At the r2SCAN with HSE06 band edges level, a vacancy on the O sublattice in PdSeO4 in C2/c (site 8f at 0.18 0.08 0.78, in equilibrium with the phases into which the crystal would decompose) (remark: further charges may be stable) shows a formation energy at the VBM for charge state 0 of 0.84 eV and a formation energy at the VBM for charge state -1 of 3.09 eV.